DFT results

formula, symmetry, case, functional, remark, result
Ti7As2S2, "Imm2, No. 44", -, DFT (PBEsol), -, electronic DOS in a window of about ±0.4 eV centered on the Fermi energy 0.646 states/eV per atom
PtY2 (001), "Pnma, No. 62", thickness t = 17.4 Å, r2SCAN meta-GGA, -, electronic DOS in a window of about ±0.4 eV centered on the Fermi energy 0.905 states/eV per atom
γ-CuBe, -, "Fe_Be center, 1-in-16 replacement", r²SCAN+rVV10, -, electronic DOS in a window of about ±0.4 eV centered on the Fermi energy 0.288 states/eV per atom; DOS spin polarization near EF -13.46 %; total magnetic moment per cell 2.45 Bohr magnetons; maximum atom-resolved spin moment 2.735 Bohr magnetons
Ni4Ir3, "I4/mmm, No. 139", -, HSE06 hybrid DFT, -, electronic DOS in a window of about ±0.4 eV centered on the Fermi energy 0.782 states/eV per atom
WC-type HfS, "P-6m2, No. 187", "Cl_S center, 1-in-18 replacement", r²SCAN+rVV10, -, electronic DOS in a window of about ±0.4 eV centered on the Fermi energy 0.238 states/eV per atom
IrB3, "P63/mmc, No. 194", "Va_B[0] center (6-fold site), cell size N_atoms = 32", r²SCAN+D3(BJ)+SOC, -, electronic DOS in a window of about ±0.4 eV centered on the Fermi energy 0.337 states/eV per atom
orthorhombic perovskite VCaO3, -, "Cl_O center (5-fold site), dopant: Cl, 4.17%", DFT (PBEsol), doubtful: the cell isn't fully relaxed, electronic DOS in a window of about ±0.4 eV centered on the Fermi energy 0.391 states/eV per atom; DOS spin polarization near EF -2.51 %; total magnetic moment per cell 0.468 Bohr magnetons; maximum atom-resolved spin moment 0.486 Bohr magnetons
Al6Co3RhRu2, "Pm, No. 6", -, HSE06 hybrid DFT, -, electronic DOS in a window of about ±0.4 eV centered on the Fermi energy 0.181 states/eV per atom
Nb9Zr2, "C2/m, No. 12", -, DFT (PBEsol), -, electronic DOS in a window of about ±0.4 eV centered on the Fermi energy 1.365 states/eV per atom
Zn5Au4Y2, "Fmmm, No. 69", -, HSE06 hybrid DFT, -, electronic DOS in a window of about ±0.4 eV centered on the Fermi energy 0.283 states/eV per atom
In3Y, "C2/m, No. 12", "In_Y[0] center (site 2 of 2), cell size N_atoms = 36", DFT (PBEsol), -, electronic DOS in a window of about ±0.4 eV centered on the Fermi energy 0.427 states/eV per atom
SnY4Te4, "C2/m, No. 12", "Cd_Y center (next to 1 Sn and 5 Te), dopant: Cd, 8.33%", DFT-LDA, -, electronic DOS in a window of about ±0.4 eV centered on the Fermi energy 0.222 states/eV per atom